formula	case	method	remark	lower limit of the common logarithm of the Mo(110)-to-SiO2 uptake-rate ratio at 150 °C	lower limit of the common logarithm of the Mo(110)-to-SiO2 uptake-rate ratio at 250 °C	lower limit of the common logarithm of the Mo(110)-to-SiO2 uptake-rate ratio at 350 °C	upper limit of log10 of the uptake rate on Mo(110) over that on SiO2 at 150 °C	upper limit of log10 of the uptake rate on Mo(110) over that on SiO2 at 250 °C	upper limit of log10 of the uptake rate on Mo(110) over that on SiO2 at 350 °C
bare Mo(110) as against amorphous SiO2 with 4.1 × 10¹⁴ OH/cm²	initial uptake of bis(ethylbenzene)molybdenum after the inhibitor ethanol (100 Pa; a layer with a one-molecule gap in each cell wherever it stays), precursor pressure at the surface 10 Pa	transition-state theory on rev-vdW-DF2//r2SCAN+rVV10 (no better than guessing on published processes)	this method missed its lab check on sticking probabilities; first steps on ideal surfaces, not a film's selectivity; one patch of a glass that a learned potential made; the limits are for a further step that takes 1 s or no time; the slab has a lower form; this approach missed its lab check on selectivity; uptake on Mo(110) is rough; uptake on SiO2 is rough	-2.6	-2.2	-1.9	-0.3	2.3	4.2